Calculated properties

formula; symmetry; theory; remark; elastic stiffness constant C44 [GPa]; VRH Poisson's ratio; polycrystalline longitudinal sound velocity [km/s]; transverse sound velocity v_t of the polycrystalline aggregate [km/s]; Debye temperature (elastic) [K]
V2FeGaN; P4/mmm, #123; PET-OMat-S (machine-learned potential); doubtful: the cell is unstable against strain in DFT; 73.50; 0.384; 6.056; 2.628; 388.6
Mn4FePtNi4; P4/m; PET-OMat-S (machine-learned potential); -; 94.43; 0.396; 4.786; 1.989; 286.8